Q: What does GGA-PBEsol give for Fe on the vanadium site (Fe_V) in Li3VOF5 [P1] (1 in every 4 substituted)?
A: The total spin moment per cell is 7 Bohr magnetons and the maximum local spin moment is 3.520 Bohr magnetons.

Task: estimate the MACE-MPA-0 (machine-learned potential) result for the (111) surface of Mg6Bi2N [Fm-3m] (20.8 Å slab).
Answer: γ_surf 0.37 J m⁻²

Q: What does SOGGA11 give for Fe substituting for Ni (site 2 of 2) in Ni3V2O8 [Cmce] (1 in 6)?
A: The total spin moment per cell is 14 Bohr magnetons and the maximum local spin moment is 3.702 Bohr magnetons.

Q: What does GGA-PBEsol give for La5As4S [I4/mmm]?
A: The K0 is 75 GPa.

Task: estimate the HSEsol result for the (10-10) surface of HfPo [P63/mmc] (9.6 Å film).
Answer: density of states within about 0.2 eV of the Fermi energy 0.533 states/eV per atom

Q: What does GGA-PBEsol give for vanadium on the Si site in Cr3Si-type Mo3Si (1 in every 8 substituted)?
A: The energy of substitution is 1.72 eV.

Q: What does GGA-PBEsol give for Na on the Li site (Na_Li) in LiBaSb [P6_3/mmc] (1 in every 8 substituted)?
A: The energy of substitution is 0.54 eV.

Task: estimate the r²SCAN result for the (110) surface of Ca3Mg4La [P4/mmm] (5.5 Å slab).
Answer: work function Φ 3.04 eV

Task: estimate the GGA-PBEsol result for CrNi5Zn4 [P4/mmm].
Answer: softest optical mode frequency at q = 0 (negative if unstable) 69.40 cm⁻¹

Task: estimate the vdW-DF2 result for a freestanding sheet of TiMnSe4 [C2/m] (1L).
Answer: density of states within about 0.2 eV of the Fermi energy 0.351 states/eV per atom, DOS spin polarization near EF -36.98 % and maximum local spin moment 2.700 Bohr magnetons

Task: estimate the HSE result for the (010) surface of La2ScTiO6 [P2_1/c] (11.3 Å slab).
Answer: average nearest-neighbor distance 2.085 Å, film thickness measured between the outermost atomic centers 10.37 Å and shortest interatomic distance d_min 1.859 Å

Task: estimate the r2SCAN+rVV10+SOC result for Lu on the Ti site (Lu_Ti) in cubic Laves phase TiCr2 (1 in every 8 substituted).
Answer: density of states within about 0.4 eV of the Fermi energy 0.680 states/eV per atom